Computed values

double perovskite Ca2InNbO6, (001) slab, terminated by Ca2O2 over 2 O, from the bulk band edges by HSE06 => conduction band minimum below the vacuum level 0.78 eV
orthorhombic NiCrO4 in Cmcm, no. 63, (110) slab, terminated by O over Cr and 2 O, from the bulk band edges by r2SCAN+U => conduction band minimum below the vacuum level 7.20 eV
FeIn(AsO4)2 in I-4m2, (101) surface, ending in In over 2 O, from the bulk band edges by HSE06 => conduction band minimum below the vacuum level 5.89 eV
trigonal YCrSeO6 in P-31c, no. 163, (10-12) slab, terminated by O over 2 O, O, CrSe and 2 O, from the bulk band edges by HSE06 => conduction band minimum below the vacuum level 3.76 eV
berthierite (FeSb2S4), (001) slab, terminated by S over S and Fe, from the bulk band edges by HSE06 => conduction band minimum below the vacuum level 4.50 eV
IrSbSe4 in C2/m, (100) surface, ending in Se over Se and IrSb, from the bulk band edges by r2SCAN+rVV10 => conduction band minimum below the vacuum level 4.86 eV
monoclinic GdY15O24 in C2, no. 5, (001) slab, terminated by YO3 over 2 Y, from the bulk band edges by HSE06 => conduction band minimum below the vacuum level 0.19 eV
wollastonite (CaSiO3) in P-1, no. 2, (10-1) slab, terminated by O (out of Ca2O) over 2 Ca (out of Ca2O) and O, from the bulk band edges by HSE06 => conduction band minimum below the vacuum level 0.12 eV
orthorhombic AlWO4 in Cmmm, no. 65, (111) slab, terminated by 2 O over AlW, from the bulk band edges by r2SCAN+U => conduction band minimum below the vacuum level 3.74 eV
tetragonal Al2GeTe in I-42d, no. 122, (001) slab, terminated by half a plane of Al over GeTe, from the bulk band edges by r2SCAN+rVV10 => conduction band minimum below the vacuum level 3.79 eV
tetragonal La2MgO4 in I4/mmm, no. 139, (103) slab, terminated by half a plane of O over O and La, from the bulk band edges by r2SCAN => conduction band minimum below the vacuum level 2.82 eV
monoclinic AgSc(SO4)2 in C2/m, no. 12, (10-1) slab, terminated by 2 O over 2 O and S, from the bulk band edges by HSE06 => conduction band minimum below the vacuum level 2.56 eV
wurtzite-stannite Cu2HgGeS4 in Pmn21, (010) surface, ending in 2 S over 2 Cu, from the bulk band edges by HSE06 => conduction band minimum below the vacuum level 4.56 eV
wurtz-kesterite Li2CoSnS4, (011) slab, terminated by 0.5 Li (out of LiS) over S, from the bulk band edges by r2SCAN => conduction band minimum below the vacuum level 4.17 eV
tetragonal MgInGaTe4 in I-4, no. 82, (001) slab, terminated by half a plane of In over 2 Te, from the bulk band edges by HSE06 => conduction band minimum below the vacuum level 3.28 eV
monoclinic Cd2Zn2Te3Se in C2, no. 5, (11-1) slab, terminated by CdTe over ZnTe, from the bulk band edges by r2SCAN+rVV10 => conduction band minimum below the vacuum level 4.23 eV
orthorhombic Rb2Pd3Se4 in Fddd, no. 70, (001) slab, terminated by Rb over 2 Se, from the bulk band edges by HSE06 => conduction band minimum below the vacuum level 2.43 eV
orthorhombic BaSbF5 in Pbcm, no. 57, (011) slab, terminated by F over F, F, F and SbF, from the bulk band edges by HSE06 => conduction band minimum below the vacuum level 1.34 eV
orthorhombic BaBi2Se4 in Cmcm, no. 63, (130) slab, terminated by BaSe over 2 Se, from the bulk band edges by HSE06 => conduction band minimum below the vacuum level 3.79 eV
podlesnoite (BaCa2(CO3)2F2), (100) slab, terminated by CaO over 2 O, from the bulk band edges by r2SCAN => conduction band minimum below the vacuum level 0.09 eV
ZrSnF6 in P2/c, (010) surface, ending in Sn over 2 F, from the bulk band edges by HSE06 => conduction band minimum below the vacuum level 1.70 eV
CdGa4P4S in R3m, (01-120) surface, ending in CdGa4P4 over S, from the bulk band edges by r2SCAN => conduction band minimum below the vacuum level 3.59 eV
N-Nb2O5, (20-1) slab, terminated by O (out of NbO) over Nb (out of NbO2), 2 O (out of NbO2), Nb (out of NbO) and 2 O, from the bulk band edges by r2SCAN => conduction band minimum below the vacuum level 4.16 eV; vs experiment: Nb2O5 (phase not stated): electron affinity 4.33 eV
trigonal WMo2Se2S4 in P3m1, no. 156, (0001) slab, terminated by Se over Mo, Se, S and Mo, from the bulk band edges by r2SCAN+rVV10 => conduction band minimum below the vacuum level 4.51 eV
tetragonal Ba2Sr2Bi2O in I4/mmm, no. 139, (001) slab, terminated by Ba over Bi, from the bulk band edges by HSE06 => conduction band minimum below the vacuum level 2.30 eV
HgCd4Te5 in R3m, (01-120) surface, ending in HgCd4Te5 over HgCd4Te5, from the bulk band edges by HSE06 => conduction band minimum below the vacuum level 4.53 eV
monoclinic SrGe2O5 in C2/c, no. 15, (100) slab, terminated by O over O and SrGe2O, from the bulk band edges by HSE06 => conduction band minimum below the vacuum level 3.41 eV
NiGa2O4 in Imma, (011) surface, ending in half a plane of Ni2Ga over O, from the bulk band edges by HSE06 => conduction band minimum below the vacuum level 2.63 eV
rhombohedral BiCr3(BO3)4 in R32, no. 155, (01-12) slab, terminated by O over CrBO (out of BiCrB2O2), O and O, from the bulk band edges by r2SCAN+U => conduction band minimum below the vacuum level 3.15 eV
orthorhombic HgZnTe2 in Pmc21, no. 26, (010) slab, terminated by Te over Zn, from the bulk band edges by HSE06 => conduction band minimum below the vacuum level 4.40 eV
triclinic KZn(HPO4)(H2PO4)·H2O in P-1, no. 2, (100) slab, terminated by H over O (out of HO2), HO (out of HO2) and HO, from the bulk band edges by r2SCAN => conduction band minimum below the vacuum level 2.74 eV
UOF4 in R3m, (10-10) surface, ending in O over half a plane of F and U, from the bulk band edges by r2SCAN => conduction band minimum below the vacuum level 6.55 eV